Computed values

* hexagonal FeCo7 (space group No. 187), +0.8% biaxial strain in the (0001) plane: GGA-PBEsol strain perpendicular to the (0001) plane -0.497 %
* CoAl7 (space group P2/m), +1.5% biaxial strain in the (001) plane: GGA-PBE electronic DOS in a window of about ±0.2 eV centered on the Fermi energy 0.466 states/eV per atom